DFT results

r²SCAN run on Tl2CoGeO6 [R3], indium substituting for germanium, on 1 of 4 sublattice sites finished: substitution energy = 0.77 eV
SOGGA run on Pd3PtCa2Si4 [C222], bismuth substituting for silicon (site 3 of 3), on 1 of 12 sublattice sites (remark: doubtful: it includes the strain energy of another functional's geometry) finished: substitution energy = 1.33 eV
r²SCAN run on PbTe3 [P4/nmm], Bi substituting for Pb, 1 in 8 finished: substitution energy = 0.28 eV
SevenNet-l3i5 (machine-learned potential) run on InKO2 [R-3m], aluminum substituting for indium, on 1 of 7 sublattice sites finished: substitution energy = -2.48 eV
r²SCAN run on orthorhombic perovskite strontium tin oxide [Pnma], phosphorus substituting for oxygen (5-fold site), on 1 of 24 sublattice sites finished: substitution energy = 7.30 eV
optB88-vdW run on AlGaInAs3 [C2], tin substituting for arsenic (next to 1 Al, 1 Ga and 2 In), on 1 of 18 sublattice sites (remark: doubtful: it includes the strain energy of another functional's geometry) finished: substitution energy = 1.60 eV
GGA-PBEsol run on CaBa2F6 [Immm], cesium substituting for barium, on 1 of 8 sublattice sites finished: substitution energy = 6.74 eV
MACE-MPA-0 (machine-learned potential) run on ordered In0.5Ga0.5P0.5Sb0.5 [Cm], lead substituting for indium (next to 1 P and 3 Sb), on 1 of 9 sublattice sites finished: substitution energy = 0.81 eV